Simulation summary

At the rev-vdW-DF2 level, Cl loss from adsorbed Al(CH3)2Cl to give Al(CH3)2* and Cl* on the Al/Ir termination of IrAl(110) in the presence of preadsorbed Ir (15.6 atoms nm⁻²) (periodic surface cell of 1.02 square nanometres) (remark: the barrier may be far too high, as the path may not begin at the reactant's lowest pose) shows a d(Al–Cl) at the transition state for the bond being cleaved of 2.44 Å, an absolute value of the transition-state imaginary frequency, frozen slab of 24 cm⁻¹, a transition-state net Bader charge of the adsorbate of 0.70 e and a ZPE correction to the forward barrier of 0.01 eV.